At the r2SCAN level, trigonal InAlBAs3 (space group P3m1) (ordered, space group P3m1, 33% unlike pairs) shows a density of states within about 0.4 eV of the Fermi level of 0.047 states/eV per atom. At the BEEF-vdW level, trigonal Pd6PtGe4 (space group P3m1) (lattice fixed to that of Ni6PtGe4) shows a density of states within about 0.4 eV of the Fermi level of 0.345 states/eV per atom. According to HSE06, trigonal NbSn4S8Se2 (space group P3m1) (applied [11-20]–[0001] shear of +1.5%) has a density of states within about 0.4 eV of the Fermi level of 0.113 states/eV per atom. At the rev-vdW-DF2 level, hexagonal Mo3VS8 (space group P-6m2) (+1.5% biaxial strain parallel to (0001)) shows a density of states within about 0.4 eV of the Fermi level of 0.170 states/eV per atom, a spin polarisation near the Fermi level of -20.64 %, a largest spin moment on one atom of 0.681 μB, an energy relative to the unstrained cell of 6.088 meV/atom and a mean in-plane stress, positive in tension of 3.730 GPa. At the PBEsol level, Mo2Ru7Co3 (space group Pm) shows a density of states within about 0.4 eV of the Fermi level of 0.916 states/eV per atom, a spin polarisation near the Fermi level of -0.49 % and a largest spin moment on one atom of 0.520 μB. According to SCAN, orthorhombic Ni5Al6 (space group Immm) (remark: doubtful: the average over energy may be far from the value at the Fermi level itself, and can even change the other way) has a density of states within about 0.4 eV of the Fermi level of 0.387 states/eV per atom. According to rVV10, C14H10N4S4 (space group P-1) (at 1 GPa) has a density of states within about 0.4 eV of the Fermi level of 0.149 states/eV per atom. According to BEEF-vdW, orthorhombic Mo2TiCrN4 (space group Imma) has a density of states within about 0.4 eV of the Fermi level of 0.576 states/eV per atom, a spin polarisation near the Fermi level of 13.91 % and a largest spin moment on one atom of 2.585 μB. At the r2SCAN level, CoNi7Si2Ge2 (space group Pm) (at 15 GPa) shows a density of states within about 0.4 eV of the Fermi level of 0.416 states/eV per atom. According to optB88-vdW, tetragonal Fe3PtNi12 (space group P4/mmm) has a density of states within about 0.4 eV of the Fermi level of 1.071 states/eV per atom, a spin polarisation near the Fermi level of -50.50 % and a largest spin moment on one atom of 2.834 μB. At the r2SCAN level, Ag2Zn5Al (space group Pbam) (+1% biaxial strain in the (010) plane) shows a density of states within about 0.4 eV of the Fermi level of 0.287 states/eV per atom and a mean in-plane stress, positive in tension of 1.040 GPa. At the r2SCAN+SOC level, monoclinic TaMo3S7Se (space group Cm) shows a density of states within about 0.4 eV of the Fermi level of 0.252 states/eV per atom.